First-principles data

## freestanding (011)-oriented HfO<sub>2</sub> thin film 8 cation layers thick, cut from the ferroelectric orthorhombic Pca2_1 phase, polar c axis, 1×2 supercell, 1 OH⁻ adsorbed on the positive surface and as many H⁺ on the negative surface per 74 Å² cell
one-shot HSE06 on r2SCAN+rVV10 orbitals and geometries results
remark: this method missed its lab check; sensitive to the arrangement of H; the k-mesh can miss a band edge
ionisation potential from the bulk valence band maximum at the positively polarised face: 7.18 eV
bulk-referenced IP on the negative side of the polarization: 7.70 eV

## a-Si<sub>3</sub>N<sub>4</sub> surface bearing 4.3 NH<sub>2</sub> groups and 4.3 NH groups per nm², reaction [C2H2O2]H* + RuO4 → [C2H2O2]ORuO2(OH)* at a full inhibitor layer of acetic acid (bound by AcOH + NH2* → C2H3O2* + NH3; 4.3 per nm²), less one molecule per cell,, in-plane cell area 1.16 nm²
rev-vdW-DF2//r2SCAN+rVV10 results
remark: not checked against measurements; its edge-sharing tetrahedra may be unusually reactive; one patch of a glass that a learned potential made; the slab has a lower form
ΔE<sub>TS</sub> (vs. separated reactants): 0.77 eV
activation barrier from the adsorbed state: 1.33 eV
reaction energy from the separated reactants to the adsorbed products: -0.64 eV

## one Pd atom on free-standing monolayer 1H-MoSe2 with two neighbouring empty Se columns
r2SCAN+rVV10 results
remark: not checked against measurements; leaving the opening costs more
barrier to cross the sheet from its landing position: 0.26 eV

## bare Mo(110), surface Mo atom (bonded to 10 Mo, and to Ga of the adsorbate; 0.1 Å above the adsorbate-free surface's top heavy atom; one of 3 alike) beside reacted GaCl3 (split into Ga (on Mo) and 3 × Cl (on Mo)), coverage 0.89 per nm²
r2SCAN on r2SCAN+rVV10 geometries results
remark: other products may be lower
ground-state q<sub>Bader</sub>(Mo): 0.04 e
Bader charge on core-ionised Mo, counting the hole's positive charge: -0.40 e
range of initial-state Mo 3d5/2 core-level shifts among like atoms (max − min): 0.26 eV

## HfCl<sub>2</sub>(ads) → HfCl(ads) + Cl(ads) on HfSi(210) (Si termination, b < c < a setting)
RPBE//rev-vdW-DF2 results
energy barrier for the surface reaction from the adsorbed initial state: 1.22 eV

## gaseous InMe2(dmae), name: (2-dimethylaminoethoxo)dimethylindium
ωB97M-V//ωB97X-D3(BJ) results
remark: the ion is at best metastable
In 5p contribution to the orbital occupied by the extra electron in the rearranged anion: 45 %
In 5s contribution to the orbital occupied by the extra electron in the rearranged anion: 23 %
C 2p contribution to the orbital occupied by the extra electron in the rearranged anion: 11 %
H 1s contribution to the orbital occupied by the extra electron in the rearranged anion: 5 %
O 2p contribution to the orbital occupied by the extra electron in the rearranged anion: 4 %
excess-electron orbital weight outside the occupied shells of the isolated atoms (rearranged anion): 8 %

## gaseous BF3(thf), name: trifluoro(tetrahydrofuran)boron
ωB97M-V without VV10//ωB97X-D3(BJ) results
net dipole moment: 6.53 D

## amorphous Al2O3 with 7.2 OH per nm², reaction C4H12NOSi* + H2O → C4H13NOSi + OH* at a full inhibitor layer of bis(dimethylamino)dimethylsilane (bound by SiMe2(NMe2)2 + H* → SiC4H12N* + C2H7N; 1.8 per nm²), 1.11 nm² cell, gas at 10 Pa
transition-state theory on rev-vdW-DF2//r2SCAN+rVV10 results
remark: r2SCAN+rVV10 missed its lab check on layers' densities and losses; one patch of a glass that a learned potential made; the slab has a lower form
Arrhenius activation energy of the reaction from the adsorbed state at 250 °C: 1.06 eV
log10 of the rate constant from the adsorbed state in s⁻¹ at 250 °C: 2.7
lg of the reactive collision probability at the surface at 250 °C: -8.6

## isolated Ir adatom on Cu(100) under 3% biaxial compressive strain
RPBE results
remark: not checked against measurements
surface migration energy by the hopping mechanism, easiest direction: 1.004 eV
activation energy for adatom exchange with a surface atom: 0.701 eV

## gas-phase dissociative ionization e⁻ + GeMe(NMe2) → GeMe⁺ + NMe2 + 2 e⁻
B2GP-PLYP-D3(BJ)//ωB97X-D3(BJ) results
remark: not checked against measurements
thermochemical threshold E<sub>th</sub>(0 K): 10.31 eV

## porous organosilicate glass (SiCOH) with two methyl groups to three Si (modelled as Si27C18O45H54), reaction Si-O + HF → Si-F + H-O of one molecule with one Si-O bond, at one 1.63 Å bond picked for a low product, with the attacked Si bonded to 3 O and 1 C, and the leaving O to 2 Si at an angle of 138° to the bond
rev-vdW-DF2 on r2SCAN+rVV10 geometries results
remark: barely checked against measurements; the glass is a bond-switching model; probably about 0.2 eV too low, to judge by coupled cluster on molecules; the highest of 2 saddles
barrier height ΔE‡ relative to the infinitely separated molecule and glass: 0.81 eV
ΔE‡ relative to the molecule's lowest minimum beside the bond: 1.15 eV

## neutral aqueous hydrolysis of SiH<sub>2</sub>F–GeH<sub>3</sub> (a cluster mimicking SiGe) at the Si–Ge bond, +3 explicit H2O, pure H2O, associative
ωB97M-V/SMD//B3LYP-D4 results
remark: this method missed its lab check
electronic energy of the entrance-channel complex relative to the separated-reactant asymptote: -26.8 kJ mol⁻¹
TS1 electronic energy relative to infinitely separated reactants (Si-O bond forming, 2 H transfers): 18.8 kJ mol⁻¹
electronic energy ΔE of the first intermediate (an adduct) with the separated reactants as zero: 18.1 kJ mol⁻¹
relative electronic energy of TS2 (Si-Ge scission, separated reactants as zero): 33.3 kJ mol⁻¹
E<sub>el</sub>(INT2, bond cleaved, new group on the center) − E<sub>el</sub>(separated reactants): 21.0 kJ mol⁻¹
relative electronic energy of TS3 (transfer of 2 H, separated reactants = 0): 31.6 kJ mol⁻¹

## bare SrO-terminated tetragonal SrTiO<sub>3</sub>(001), etch step CHF3(g) → CHF2 (on 1 O and 2 Sr) + F (on 4 Sr and 1 Ti) (CHF3 breaking its C-F bond), 1.21 nm² slab cell
r2SCAN+rVV10 results
zero-point contribution to the reaction energy, referenced to the separated reactants and taken to the product: -0.02 eV

## C15 Laves phase BaPd<sub>2</sub>, structure optimized with r2SCAN
HSE06 + Boltzmann transport with a constant mean free path results
remark: not checked against measurements
transverse orbital magnetoresistance ratio averaged over three axes for field times mean free path of 100 T nm: 2.2 %
transverse orbital magnetoresistance ratio averaged over three axes for field times mean free path of 1000 T nm: 110 %
relative resistivity change from orbital motion in a longitudinal magnetic field, averaged over three axes at Bℓ = 100 T nm: 0.35 %
relative resistivity change from orbital motion in a longitudinal magnetic field, averaged over three axes at Bℓ = 1000 T nm: 5.5 %

## heavily titanium-doped β-Ga<sub>2</sub>O<sub>3</sub> (C2/m) with dopants occupying 4.17% of the gallium sites (1.6×10²¹ atoms/cm³), uncharged dopants in a regular array, each next to 6 oxygen atoms, r2SCAN lattice as before doping, mirror-only site symmetry, SOC ignored
r2SCAN results
remark: not checked against measurements; dopant states pin the Fermi level, so the carrier count is an estimate
mean energy of the third-lowest majority-spin Ti d level in the conduction band (above the valence band edge): 6.54 eV
bottom of the third-lowest majority-spin Ti d level in the conduction band (above the valence band edge): 5.81 eV
top of the third-lowest majority-spin Ti d level in the conduction band (above the valence band edge): 7.31 eV
filling of the third-lowest majority-spin Ti d level in the conduction band: 0.0 %
share on Ti of the third-lowest majority-spin Ti d level in the conduction band: 36 %

## 4H-silicon carbide, interstitial Ir (Ir<sub>i</sub>), N↑ − N↓ equivalent to 1 μB at q = +2 and 0 μB at q = +1, higher-lying local minimum at q = +1
HISS results
remark: one charge is never the lowest (negative U); a lower electronic state was found; such values missed their lab check
photon energy of vertical emission on electron capture at charge +2, if radiative: 0.98 eV
vertical photoionisation energy for electron release from charge state +1: 2.55 eV
E<sub>em</sub>^vert (h⁺ capture, initial q = +1): 1.13 eV
E<sub>opt</sub> (vertical), hole photoionization to the valence band from charge +2: 2.70 eV

## polar orthorhombic (Pca21) HfO<sub>2</sub> with Eu on 6.25% of the cation sites and compensating vacancies on 1.56% of the O sites, fully relaxed, single Hf<sub>30</sub>Eu<sub>2</sub>O<sub>63</sub> SQS
r2SCAN+rVV10 results
remark: not checked against measurements
unit-cell parameter a: 5.253 Å
cell parameter b: 5.037 Å
unit-cell dimension along the c axis: 5.077 Å

## nickel monoaluminide (space group Pm-3m), suspended (100)-oriented film, 0.72 nm in thickness,, 5 atomic layers thick, Al-terminated top and bottom, top side covered with 6.1 ordered Cl adatoms per nm², current in the [010] direction at 300 K
PBEsol on rescaled r2SCAN geometries results
remark: not checked against measurements
ballistic conductance per unit width: 7.47 G₀/nm
Sharvin conductance per unit cross section G<sub>Sh</sub>/A: 0.809 ×10¹⁵ S/m²
ballistic G/A as a fraction of the bulk value: 0.813
(σ/τ)/(σ/τ)_bulk at equal constant τ: 0.870

## gas-phase ion-pair formation e⁻ + InMe2(NEt2) → InMe(NEt2)⁺ + CH3⁻ + e⁻
B2GP-PLYP-D3(BJ)//ωB97X-D3(BJ) results
remark: not checked against measurements
thermochemical threshold E<sub>th</sub>(0 K): 8.34 eV

## gas-phase dissociative electron attachment e⁻ + InMe3(NH3) → InMe2(NH3)⁻ (as loosely held pieces) + CH3
PBE0-D3(BJ)//ωB97X-D3(BJ) results
remark: not checked against measurements
thermochemical threshold E<sub>th</sub>(0 K): 1.86 eV

## Si(100)-(2×1), with one NH2 and one H on each dimer, and every NH2 on the same side of the row, reaction N-H* + InMe3 → N-InMe2* + CH4 (first ligand exchange), 1.18 nm² cell
transition-state theory on r2SCAN+rVV10 results
remark: this method missed its lab check on barriers
common logarithm of the rate constant in s⁻¹ for the adsorbed reactant to cross the barrier at 100 °C: 1.1
common logarithm of the rate constant in s⁻¹ for the adsorbed reactant to cross the barrier at 200 °C: 3.6
common logarithm of the rate constant in s⁻¹ for the adsorbed reactant to cross the barrier at 300 °C: 5.2
common logarithm of the rate constant in s⁻¹ for the adsorbed reactant to cross the barrier at 400 °C: 6.3

## amorphous In-Ga-Zn oxide (In:Ga:Zn = 1:1:2), Ga atom (bonded to 4 O; 3.48 Å from the defect) at an O vacancy (charge 0; the missing O was bonded to 1 In, 1 Ga and 2 Zn; nearest metals In at 1.5 Å, Zn at 2.2 Å, Zn at 2.3 Å, Ga at 2.7 Å and Zn at 3.5 Å)
HSE06 on r2SCAN geometries results
remark: such values missed their lab check; a learned potential made the glass
C_Q(⁷¹Ga): 25.3 MHz

## adsorbed atomic H on (111)-oriented iridium precovered with 2.5 × 10¹⁴ EtCp ligands/cm², slab cell with a surface area of 1.61 nm²
optB88-vdW//rev-vdW-DF2 results
remark: the same calculation in rev-vdW-DF2 missed its lab check on clean surfaces; the clean surface's cell may differ in width
change in adsorption energy relative to the clean surface (positive = weaker binding): 0.09 eV

## a-InGaZnO<sub>4</sub>, O atom (bonded to 1 In, 1 Ga and 1 Zn; 3.65 Å from the defect) at an O vacancy holding one H (charge -1; as H on metal; the missing O was bonded to 2 In, 1 Ga and 1 Zn; nearest metals Zn at 1.6 Å, Ga at 2.2 Å, In at 2.4 Å, Ga at 3.1 Å and In at 3.3 Å)
LAK on r2SCAN geometries results
remark: such values missed their lab check; a learned potential made the glass; metals trap two of the electrons, and in HSE06 such forms are almost never as stable as charge +1
oxygen-17 quadrupolar coupling C_Q: 4.77 MHz

## gas-phase reaction AlMe2(nBu) → AlMe2 + nBu
a collision-limit estimate on CCSD(T)//PBE0-D3(BJ) results
remark: not checked against measurements
upper limit of log10 k∞ (k∞ in s⁻¹) at 200 °C: -16.3
upper limit of log10 k∞ (k∞ in s⁻¹) at 300 °C: -9.9
upper limit of log10 k∞ (k∞ in s⁻¹) at 400 °C: -5.5

## gas-phase DEA reaction SiFClBrI + e⁻ → SiClBrI⁻ + F
r2SCAN-D4//ωB97X-D3(BJ) results
remark: not checked against measurements
thermochemical threshold E<sub>th</sub>(0 K): 3.30 eV

## electron-impact ion-pair formation of Ag⁺ and I⁻ from gas-phase AgI
B2GP-PLYP-D3(BJ)//ωB97X-D3(BJ) results
remark: not checked against measurements
thermochemical threshold E<sub>th</sub>(0 K): 7.01 eV

## attack of HF(aq) that breaks the Si–N bond of Si(NH<sub>2</sub>)<sub>2</sub>(OH)-NH<sub>2</sub> (a cluster representing silicon nitride), plus 3 explicit H2O, etchant conc. 1 M, proceeding associatively on a path other than the lowest found
PBE0-D3(BJ)/SMD//B3LYP-D4 results
remark: this method missed its lab check; ωB97M-V's Si-N barriers are far below those from measured etch rates
Gibbs free energy of activation ΔG‡ at 25 °C for the greatest climb from the reactants or any previously reached minimum: 29.9 kJ mol⁻¹

## gaseous SiMe(OEt)3, name: triethoxy(methyl)silane
binary-encounter-Bethe (BEB) theory on Hartree-Fock orbitals with an ωB97M-V threshold results
remark: not checked against measurements
Maxwellian electron-impact ionization rate coefficient at T<sub>e</sub> = 2 eV: 2.7e-16 m³/s
Maxwellian electron-impact ionization rate coefficient at T<sub>e</sub> = 3 eV: 2.9e-15 m³/s
Maxwellian electron-impact ionization rate coefficient at T<sub>e</sub> = 5 eV: 2.4e-14 m³/s
Maxwellian electron-impact ionization rate coefficient at T<sub>e</sub> = 10 eV: 1.5e-13 m³/s

## the gas-phase dissociation Cu(hfac)(vtms) → Cu(hfac) + SiMe3(vinyl), hfac: hexafluoroacetylacetonato, vtms: vinyltrimethylsilane
r2SCAN-D4//ωB97X-D3(BJ) results
remark: not checked against measurements
0 K bond dissociation energy: 2.26 eV

## rhodium silicide (space group P2<sub>1</sub>3), randomly distributed substitutional Si on Rh sites, c = 6.2/100 per lattice site, or 12% relative to Rh sites only
PBEsol results
remark: the lattice partly rebuilt itself on relaxing; a cell changed shape, which a film might not allow; not fully relaxed
crystal density: 7.61 g/cm3
volume change relative to the perfect crystal with the same number of lattice sites (uncertainty at least 0.5 percentage points): 3.9 %

## CCHCHCHCC adsorbed on Rh(211)
RPBE//rev-vdW-DF2 results
remark: the same calculation in rev-vdW-DF2 missed its lab check
E<sub>form</sub> using CH<sub>4</sub> gas and H<sub>2</sub> gas as references: 7.79 eV